Computed values

With HSE06+D3(BJ), we obtain for PdO$_2$ (No. 186) (+0.5% biaxial strain in the (0001) plane) a calculated E$_g$ (direct) of 2.899 eV.

With HSE06+D3, we obtain for 1T-PtS2 (P-3m1) (+2.25% shear strain between [1-100] and [0001]) a calculated E$_g$ (direct) of 1.619 eV, an energy difference ΔE with respect to the unstrained lattice of 0.628 meV/atom and a shear stress σ$_s$ of 0.440 GPa.

Calculations on KNaMg$_2$P$_2$ (No. 99) with HSE06 hybrid DFT yield a calculated E$_g$ (direct) of 2.270 eV.

Calculations on Sr$_2$STe (No. 123) (on the lattice of Ba2STe) with r²SCAN+D3(BJ) yield a calculated E$_g$ (direct) of 2.673 eV.